First-principles data

Formula & Space group & Case & Functional & Remark & Lower of the G0W0 driving forces for HER and OER on the most stable facet at pH 7 [eV] \\
\hline
NaAlTe2 & I-42d & (101) surface, against: water & band alignment in G0W0 (on r2SCAN's bands) & from the mean of two faces 0.4 eV apart & 1.11 \\